Calculated properties

Calculations on carbon-for-selenium substitution paired with a neighbouring selenium vacancy within the same selenium sublayer of free-standing 1L 2H-WSe2 with rev-vdW-DF2 (remark: not checked against measurements) yield a formation energy when neutral (from graphite and solid Se) of 5.61 eV.